| Compound | Space group | Case | Functional | Remark | Highest optical phonon frequency at Γ [cm-1] |
|---|---|---|---|---|---|
| Mg2CuAlS4 | #121 | - | MACE-MPA-0 (machine-learned potential) | without LO-TO splitting | 402 |
| Ga4Al2PSb5 | #156 | - | SevenNet-0 (machine-learned potential) | without LO-TO splitting | 333 |
| HAlTeO5 | #15 | - | MACE-MPA-0 (machine-learned potential) | without LO-TO splitting | 3634 |
| MgAg5Al4 | #123 | - | DFT-PBEsol | without LO-TO splitting | 297 |
| SrSbAsO6 | #149 | - | DFT-PBEsol | without LO-TO splitting | 685 |
| TiS5 | #63 | - | MACE-MPA-0+D3(BJ) (machine-learned potential) | without LO-TO splitting | 526 |
| Ag4Zn3 | #139 | - | MACE-MPA-0 (machine-learned potential) | doubtful: it relaxed to a cell whose proportions differ from the given one's by over 8%; without LO-TO splitting | 151 |
| TiAu2Zn | P4/mmm | on the lattice of TiAu2Al | DFT (r2SCAN) | without LO-TO splitting | 216 |